Computed values

[r²SCAN] Zr3RuN (space group Cmcm): per-atom electron population of the occupied Zr(4d) states = 2.8, occupied Zr 4d band center relative to the Fermi level = -2.26 eV, per-atom electron population of the occupied Ru(4d) states = 7.3, occupied Ru 4d band center relative to the Fermi level = -2.41 eV, per-atom electron population of the occupied N(2p) states = 4.1, occupied N 2p band center relative to the Fermi level = -4.72 eV
[r²SCAN] Ca2Mg5As3N2 (space group I4/mmm): per-atom electron population of the occupied As(4s) states = 1.8, occupied As 4s band center relative to the Fermi level = -9.72 eV, per-atom electron population of the occupied As(4p) states = 4.9, occupied As 4p band center relative to the Fermi level = -1.44 eV, per-atom electron population of the occupied N(2p) states = 5.0, occupied N 2p band center relative to the Fermi level = -2.26 eV
[r²SCAN] monoclinic Fe₄Rh₂Pd₂Pt (space group C2/m): spontaneous magnetization = 1.46 T, spin polarization at the Fermi level = -46 %
[r²SCAN+U] monoclinic ZnGa₂VO₆ (space group C2/c): EFG tensor eigenvalue V_zz for Zn = 9.26 ×10²¹ V/m², η of the EFG at Zn = 0.29, modulus of the zinc nuclear quadrupole coupling e²Qq/h = 27.3 MHz, maximum zinc nuclear quadrupole resonance (NQR) frequency = 8.06 MHz, EFG tensor eigenvalue V_zz for Ga = 4.67 ×10²¹ V/m², η of the EFG at Ga = 0.68
[r²SCAN+rVV10] triclinic C₁₄H₁₉NO₃S (space group P-1): energy above the convex hull = 169 meV/atom, cohesive energy E_c = 4.66 eV atom⁻¹, density = 1.50 g/cm^3
[r²SCAN] monoclinic V₄Ru₅Ir (space group C2/m): average partial charge on vanadium by Bader partitioning = 1.18 e, average partial charge on ruthenium by Bader partitioning = -0.71 e, average partial charge on iridium by Bader partitioning = -1.17 e
[r²SCAN] LaRhP (space group P213): per-atom electron population of the occupied La(5d) states = 2.1, occupied La 5d band center relative to the Fermi level = -2.55 eV, per-atom electron population of the occupied La(4f) states = 0.2, occupied La 4f band center relative to the Fermi level = -1.96 eV, per-atom electron population of the occupied Rh(4d) states = 8.4, occupied Rh 4d band center relative to the Fermi level = -2.80 eV
[r²SCAN] Li4Cd (space group C2/m): unscreened intraband plasma energy = 6.35 eV, lowest of the three principal unscreened plasma energies = 6.26 eV, energy of the lowest plasmon mode = 8.20 eV, plasmonic quality factor −ε_1/ε_2 at 633 nm = 4.4, solar absorptance α_s (opaque) = 17 %, T_vis of a 10 nm film = 65 %